DFT results

## slab model of the orthorhombic Pca21 Hf0.5Zr0.5O2 (001) surface (free-standing, 6 cation layers), P ∥ c, alternating Hf/Zr planes, 1×2 cell, 1 adsorbed F⁻ (+ face) and 1 O → F (− face) per 53 Å²
r2SCAN+rVV10 results
remark: not checked against measurements
mean cation Bader charge in cation layer 1 (counted from the polarization's positive face): 2.62 e
mean cation Bader charge in cation layer 2 (counted from the polarization's positive face): 2.66 e
mean cation Bader charge in cation layer 3 (counted from the polarization's positive face): 2.66 e
mean cation Bader charge in cation layer 4 (counted from the polarization's positive face): 2.67 e
mean cation Bader charge in cation layer 5 (counted from the polarization's positive face): 2.67 e
mean cation Bader charge in cation layer 6 (counted from the polarization's positive face): 2.61 e

## a free-standing (110) film of 6 cation layers cut from tetragonal (P42/nmc) HfO2, indexed on a 3.6 × 3.6 × 5.2 Å cell, with 1 HCl taken up on each face per 26 Å² cell
r2SCAN+rVV10 results
remark: not checked against measurements; the film left that phase as it relaxed, and what it became depends on the search
mean cation Bader charge in cation layer 1 (counted from the surface, mean of both faces): 2.61 e
mean cation Bader charge in cation layer 2 (counted from the surface, mean of both faces): 2.65 e
mean cation Bader charge in cation layer 3 (counted from the surface, mean of both faces): 2.65 e

## unsupported 8-cation-layer ZrO2 (-101) slab cleaved from the monoclinic P21/c phase, 2 F in place of one O, substitution density 1 per 35 Å² on each surface
r2SCAN+rVV10 results
remark: not checked against measurements
mean cation Bader charge in cation layer 1 (counted from the surface, mean of both faces): 2.69 e
mean cation Bader charge in cation layer 2 (counted from the surface, mean of both faces): 2.68 e
mean cation Bader charge in cation layer 3 (counted from the surface, mean of both faces): 2.67 e
mean cation Bader charge in cation layer 4 (counted from the surface, mean of both faces): 2.68 e